Simulation summary

[optB88-vdW//rev-vdW-DF2] the reaction Ti(cyclo[CCHCHCHCHCH])(C6H6)* → Ti(C6H6)* + cyclo[CCHCHCHCHCH]* on Al-terminated γ-TiAl(110) (remark: this method puts whole depositions too far uphill): surface reaction energy ΔE, each adsorbate in its own cell = -0.17 eV
[PBE0-D3(BJ)//ωB97X-D3(BJ)] gas-phase dissociative electron attachment e⁻ + PMe2(NEt2) → PMe(NEt2)⁻ + CH3 (remark: not checked against measurements): reaction threshold energy from thermochemistry at 0 K = 2.41 eV